DFT results

crystal, space group, system, functional, result
Zn10Au4RhIr, "Cmmm, #65", -, DFT (PBEsol), formation energy per atom -0.23 eV per atom
ordered Sn0.3125Ge0.375Si0.3125, "P3m1, #156", "neutral Sn vacancy (next to 3 Ge and 1 Si), periodic cell with 64 atoms", DFT (r2SCAN), density of electronic states g(E) within roughly 0.4 eV on either side of the Fermi level 0.135 states/eV per atom
NiCu2Sn4, R-3m, "(10-11) surface, 10.8 Å film", DFT (PBEsol), work function Φ 4.33 eV
Hf5TaW2C8, P2/m, -, MACE-MPA-0 (machine-learned potential), transverse sound velocity v_t of the polycrystalline aggregate 3.918 km/s; Debye temperature Θ_D from the average sound velocity 569.5 K